Computed values

crystal; symmetry; functional; orbital-resolved DOS at E_F for Cu 3d (eV⁻¹ per Cu atom); orbital-resolved DOS at E_F for Si 3p (eV⁻¹ per Si atom)
tricopper silicide; I4/mmm, tetragonal; r²SCAN; 0.087; 0.42